| crystal | system | method | remark | result |
|---|---|---|---|---|
| amorphous indium-gallium oxide (1:5 In:Ga) | Ga atom (bonded to 5 O; 3.60 Å from the defect) at an O vacancy with one H 2.2 Å away (charge -1; as H on metal; the missing O was bonded to 3 Ga; the metals nearest to the vacant site are Ga at 1.5 Å, Ga at 1.6 Å, Ga at 2.2 Å, In at 3.2 Å and Ga at 3.4 Å) | HSE06 on r²SCAN geometries | such values missed their lab check; a learned potential made the glass; metals trap two of the electrons, and in HSE06 such forms are almost never as stable as charge +1; the sign means little, as η is near 1 | ⁷¹Ga quadrupole coupling C_Q (eQV_zz/h) 12.8 MHz |
| amorphous Ga-Zn oxide (Ga:Zn = 5:1) | Ga atom (bonded to 5 O; 2.90 Å from the defect) at an O vacancy holding two H (charge +2; as one H on metal and a hydroxyl; the missing O was bonded to 3 Ga; nearest metals Ga at 1.6 Å, Ga at 2.6 Å, Ga at 3.0 Å, Ga at 3.3 Å and Ga at 3.3 Å) | LAK on r²SCAN geometries | such values missed their lab check; a learned potential made the glass | ⁷¹Ga quadrupole coupling C_Q (eQV_zz/h) -17.4 MHz |
| amorphous In-Ga oxide (In:Ga = 2:1) | Ga atom (bonded to 5 O; 2.62 Å from the defect) at interstitial H (charge -1; as H on metal; nearest metals In at 1.9 Å, In at 1.9 Å, Ga at 2.6 Å, In at 3.2 Å and Ga at 3.3 Å) | r2SCAN meta-GGA | such values missed their lab check; a learned potential made the glass; usually not the lowest form at this charge; includes a lasting rearrangement of the glass | ⁷¹Ga quadrupole coupling C_Q (eQV_zz/h) -19.1 MHz; electric-field-gradient (EFG) asymmetry η 0.40 |
| InGaZnO₄ (amorphous, low density, 5.53 g/cm³) | Ga atom (neighbours O at 1.82, 1.83 and 1.87 Å; H at 1.64 Å; nearest metal Ga at 3.11 Å; 1.64 Å from the defect) at an O vacancy holding two H (charge 0; as two H on metals; the missing O was bonded to 3 In and 1 Ga; nearest metals Ga at 1.9 Å, In at 2.3 Å, In at 2.4 Å, In at 2.8 Å and Zn at 3.3 Å) | HSE06 on r²SCAN geometries | such values missed their lab check; a learned potential made the glass; includes a lasting rearrangement of the glass | ⁷¹Ga quadrupole coupling C_Q (eQV_zz/h) -14.0 MHz; electric-field-gradient (EFG) asymmetry η 0.16 |
| amorphous indium-gallium oxide (1:1 In:Ga) | Ga atom (bonded to 4 O; 3.45 Å from the defect) at interstitial H (charge -1; as a hydroxyl; nearest metals Ga at 2.3 Å, Ga at 2.6 Å, In at 2.6 Å, In at 2.9 Å and Ga at 3.1 Å) | HSE06 on r²SCAN geometries | such values missed their lab check; a learned potential made the glass; metals trap two of the electrons, and in HSE06 such forms are almost never as stable as charge +1; includes a lasting rearrangement of the glass | ⁷¹Ga quadrupole coupling C_Q (eQV_zz/h) -11.5 MHz |
| amorphous phase of In-Ga-Zn-O with 1:4:1 cation stoichiometry | Ga atom (bonded to 5 O; 3.70 Å from the defect) at interstitial H (charge +1; as a hydroxyl; nearest metals Ga at 2.4 Å, Zn at 2.5 Å, Ga at 3.1 Å, Ga at 3.2 Å and Ga at 3.3 Å) | LAK on r²SCAN geometries | such values missed their lab check; a learned potential made the glass; includes a lasting rearrangement of the glass | ⁷¹Ga quadrupole coupling C_Q (eQV_zz/h) -7.3 MHz |
| amorphous Ga₂O₃ | Ga atom (bonded to 5 O at 1.89 to 2.01 Å), quenched, defect-free, sample ID 5 | r2SCAN meta-GGA | such values missed their lab check; a learned potential made the glass | ⁷¹Ga quadrupole coupling C_Q (eQV_zz/h) 6.2 MHz; electric-field-gradient (EFG) asymmetry η 0.79 |
| amorphous indium-gallium oxide (1:2 In:Ga) | Ga atom (bonded to 4 O; 3.85 Å from the defect) at interstitial H (charge -1; as H on metal; nearest metals Ga at 1.7 Å, Ga at 1.9 Å, In at 3.3 Å, Ga at 3.4 Å and Ga at 3.4 Å) | r2SCAN meta-GGA | such values missed their lab check; a learned potential made the glass; usually not the lowest form at this charge | ⁷¹Ga quadrupole coupling C_Q (eQV_zz/h) 22.8 MHz; electric-field-gradient (EFG) asymmetry η 0.63 |
| amorphous phase of In-Ga-Zn-O with 3:2:1 cation stoichiometry | Ga atom (bonded to 5 O at 1.89 to 2.07 Å), quenched, defect-free, sample ID 3 | HSE06 on r²SCAN geometries | such values missed their lab check; a learned potential made the glass | ⁷¹Ga quadrupole coupling C_Q (eQV_zz/h) 9.1 MHz |
| amorphous phase of In-Ga-Zn-O with 1:2:1 cation stoichiometry | Ga atom (bonded to 4 O at 1.81 to 1.85 Å), quenched, defect-free, sample ID 7 | r2SCAN meta-GGA | such values missed their lab check; a learned potential made the glass | ⁷¹Ga quadrupole coupling C_Q (eQV_zz/h) -18.2 MHz; electric-field-gradient (EFG) asymmetry η 0.71 |
| amorphous In-Ga-Zn oxide (In:Ga:Zn = 5:1:6) | Ga atom (bonded to 4 O; 3.09 Å from the defect) at interstitial H (charge -1; as a hydroxyl; nearest metals Zn at 2.4 Å, Zn at 2.4 Å, In at 2.6 Å, In at 2.7 Å and Ga at 3.1 Å) | LAK on r²SCAN geometries | such values missed their lab check; a learned potential made the glass; it may ionize in a larger cell; metals trap two of the electrons, and in HSE06 such forms are almost never as stable as charge +1 | ⁷¹Ga quadrupole coupling C_Q (eQV_zz/h) 20.8 MHz |
| amorphous gallium-zinc oxide (1:2 Ga:Zn) | Ga atom (bonded to 4 O at 1.82 to 1.89 Å), quenched, defect-free, sample ID 6 | HSE06 on r²SCAN geometries | such values missed their lab check; a learned potential made the glass | ⁷¹Ga quadrupole coupling C_Q (eQV_zz/h) -11.7 MHz |